First-principles data

monoclinic RhCs4O4 (space group #12), (010) surface, 6.6 Å film by r²SCAN -> theoretical E_gap 1.27 eV
BaPd2Ga (space group P63/mmc), (10-10) surface, 7.6 Å film by r²SCAN -> E_surf 1.08 J/m^2
hexagonal NiPo (space group #194) by DFT-LDA -> elastic constant C13 82.93 GPa, elastic constant C33 144.3 GPa, elastic constant C44 44.46 GPa, ν (Hill average) 0.337, longitudinal sound velocity vl (polycrystalline) 3.726 km/s, transverse elastic wave velocity in the polycrystal 1.849 km/s
Al2SnIBr5 (space group P1) by SOGGA11 (remark: doubtful: it includes the strain energy of another functional's geometry) -> heat of formation -0.80 eV per atom
hexagonal CdBaOS (space group #186), (11-20) surface, 6.3 Å film by PBEsol+D3 (remark: doubtful: it includes the strain energy of another functional's geometry) -> E_surf 0.82 J/m^2
Nb2RuAl3 (space group P63/mmc) by PBEsol+DMFT -> theoretical E_gap 0.00 eV
tetragonal In5CuY (space group #123), neutral copper-on-indium antisite (12-fold site), 28-atom cell, from the pure elements by r²SCAN (remark: doubtful) -> energy of formation 0.56 eV
Sr2CuZn2Sb3 (space group P63/mmc) by r2SCANh -> theoretical electronic gap between occupied and empty levels 0.116 eV
Ba2LaO3, (001) film, about 12 Å thick (on the ordered crystal's own axes), with Ca for the outermost Ba by GGA-PBEsol -> electron work function 2.66 eV
orthorhombic SnHf2N4 (space group #63) by HSE -> average volume per atom 12.0 Å³/atom
Sr2SnSe4 (space group Ama2), P substituting for Se (4-fold site), 1 in 16 by GGA-PBEsol -> energy of substitution 2.32 eV
TiRh3In2 (space group P4/mmm), Hf substituting for Ti, 1 in 4 by r²SCAN -> density of states N(E) averaged over approximately EF ± 0.4 eV 0.530 states/eV per atom